Computed values

ordered Mg$_{0.5}$Zn$_{0.5}$O (#160) by WC => electron effective mass m* 0.24 m₀
ZrAuGa (#216) by DFT (PBEsol) => electron effective mass m* 0.37 m₀
AgCaCoH$_6$ (#216) by M11-L => electron effective mass m* 0.93 m₀
Hf$_2$SnPtS$_8$ (#156) by HLE17 => electron effective mass m* 0.67 m₀
Mg6SnS8 (Fm-3m) by DFT (LDA) => electron effective mass m* 0.32 m₀
Cs$_4$BeAs$_2$ (#166) by hybrid DFT (HSE06) => electron effective mass m* 0.30 m₀
ordered Mg$_{0.8}$Zn$_{0.2}$S (#119) by DFT (r2SCAN) => electron effective mass m* 0.27 m₀
lithium aluminum diselenide (I4/mcm, tetragonal) by DFT (PBEsol) => electron effective mass m* 0.21 m₀